First-principles data

When the (101) surface plane of tetragonal SrPb3OSe3 [P4/mmm, #123] is calculated with r2SCAN+rVV10 (remark: perhaps lowered by a distortion), the E_surf is 0.2 J m-2.
When the (0001) surface of CaAlIO6 [P312] is calculated with DFT (r2SCAN), the E_surf is 1.1 J m-2.
When the (001) surface plane of tetragonal Hf3Co4Pd2In3 [I4/mmm, #139] is calculated with DFT (r2SCAN), the E_surf is 1.8 J m-2.
We ran r2SCAN+rVV10 on the (101) surface plane of tetragonal Be4As2S [P-4m2, #115] (remark: may be polar) and found that its E_surf is 0.9 J m-2.
We ran DFT (r2SCAN) on the (100) surface of SnGe [Pnnm] and found that its E_surf is 0.9 J m-2.
We ran DFT (PBEsol) on the (011) surface plane of orthorhombic Be3Zn3P4 [Pmm2, #25] and found that its E_surf is 0.6 J m-2.
We ran DFT (r2SCAN) on the (10-10) surface plane of hexagonal Fe7B3 [P63mc, #186] and found that its E_surf is 2.5 J m-2.
We ran r2SCAN+rVV10 on the (100) surface of CuFe2O2F4 [P42/mnm] and found that its E_surf is 1.1 J m-2.
We ran r2SCAN+rVV10 on the (011) surface plane of orthorhombic Fr3KPt2BiSb3 [Pmn21, #31] and found that its E_surf is 0.3 J m-2.
We ran r2SCAN+U on the (100) surface of BaYCuFeO5 [P4mm] and found that its E_surf is 1.3 J m-2.
We ran r2SCAN+rVV10 on the (001) surface of HgBeSe2 [I-42d] and found that its E_surf is 0.6 J m-2.
We ran DFT (r2SCAN) on the (10-12) surface plane of hexagonal Ti2Mn3Al [P63/mmc, #194] and found that its E_surf is 2.1 J m-2.